DFT results

| Formula | Symmetry | System | Theory | Remark | Result | experimental value |
|---|---|---|---|---|---|---|
| γ-Si3N4 | Fd-3m | - | DFT-PBE | - | electron effective mass 0.39 mₑ | Si3N4 (amorphous): electron mass = 0.5 m_e (film, approximate value) |
| ZnSiN2 | P3m1 | +3.6% biaxial strain in the (0001) plane | PBE+D3 | - | E_strain 30.76 meV per atom; ⟨σ_∥⟩ (tension positive) 12.26 GPa | - |
| Zn₂SeTe | No. 156 | +3% shear, axes [11̄00] and [0001] | MACE-MPA-0 (machine-learned potential) | without LO-TO splitting | highest optical phonon frequency at Γ 190 cm^-1 | - |
| Pb3ZrTi2O9 | P4mm | - | optB88-vdW | - | harmonic mean of the directional hole effective masses 0.518 mₑ | - |
| Ge₂Au₂Te₅ | No. 164 | - | rev-vdW-DF2 | - | V/N 25.7 Å³/atom | - |
| Ta₂NbN₃ | No. 190 | - | DFT-PBE | - | calculated electronic band gap 0.00 eV | - |
| Zn₃S₂Se | No. 156 | biaxially strained by -4.5% in the (0001) plane | PET-MAD-S 1.6 (machine-learned potential) | - | E_strain 40.50 meV per atom; ⟨σ_∥⟩ (tension positive) -7.401 GPa | - |
| CsBiZr₂O₆ | No. 123 | - | HSE06@PBE | - | calculated min. direct gap 4.011 eV | - |
| Sr₄Nb₂O₉ | No. 164 | in the Ba₄Nb₂O₉ lattice | SCAN | doubtful | harmonic mean of the directional hole effective masses 2.036 mₑ | - |
| Na2Zn3Te4 | P-43m | - | MACE-MPA-0 (machine-learned potential) | - | V/N 31.5 Å³/atom | - |
| Ga₃N₂As | No. 119 | biaxially strained by -3% in the (100) plane | PET-OMAD-S (machine-learned potential) | - | V/N 14.1 Å³/atom | - |
| Mg₃ZnO₄ | No. 221 | +2% equibiaxial strain in (001), other strain components zero | DFT-PBE | - | E_strain 7.746 meV per atom; ⟨σ_∥⟩ (tension positive) 6.370 GPa | - |
| Er2Mn6As5 | I4/mmm | - | DFT-PBE | - | lattice parameter a 3.839 Å; length of lattice vector c 28.68 Å | - |
| B₄Ge | No. 166 | - | DFT (r2SCAN) | - | crystallographic density D_x 3.967 g/cm^3; average nearest-neighbor distance 1.855 Å; lattice parameter a 6.302 Å; length of lattice vector c 12.69 Å; mean distance between the Ge site and its first-shell neighbors 2.160 Å | - |
| MgSnN₂ | No. 187 | - | PET-OMat-S (machine-learned potential) | - | incompressibility 131 GPa | - |
| Ag₃Cu₃Sn₂ | No. 25 | - | TPSS | doubtful: it includes the strain energy of another functional's geometry | ΔH_f 0.05 eV per atom | - |
| TaTi₄C₅ | No. 139 | biaxially strained by +1.6% in the (100) plane | DFT-PBEsol | - | average DOS within approximately ±0.2 eV of the Fermi level 0.227 states/eV per atom | - |
| alpha-CsSnI3 | Pm-3m | +2% uniaxial strain along [001], other dimensions held | SevenNet-l3i5 (machine-learned potential) | - | E_strain 2.132 meV per atom; applied uniaxial stress (σ > 0 for tension) 0.684 GPa | - |
| InGaS₂ | - | freestanding sheet, -0.5% in-plane biaxial strain | MACE-MPA-0 (machine-learned potential) | without LO-TO splitting | highest optical phonon frequency at Γ 304 cm^-1 | - |
| beta-Zr | Im-3m | - | DFT-PBEsol | - | average DOS within approximately ±0.2 eV of the Fermi level 1.641 states/eV per atom | - |
| ZnCdNi₄O₈ | No. 119 | - | DFT-PBE | - | V/N 10.7 Å³/atom | - |
| TiWN₂ | No. 123 | in the TiNbN₂ lattice | DFT-PBEsol | doubtful | mean magnitude of the group velocity on the Fermi surface 6.201 10⁵ m/s | - |
| Mn₂FeCo | No. 47 | biaxially strained by +1.5% in the (001) plane | DFT (LDA) | - | lattice parameter a 2.736 Å; unit-cell parameter b 3.959 Å; length of lattice vector c 3.908 Å; crystallographic density D_x 8.812 g/cm^3; average nearest-neighbor distance 2.385 Å; shortest Fe–neighbor distance in the first coordination shell 2.385 Å | - |
| Co3Pt3Cu2 | R3m | - | revPBE | doubtful: it includes the strain energy of another functional's geometry | ΔH_f 0.01 eV per atom | - |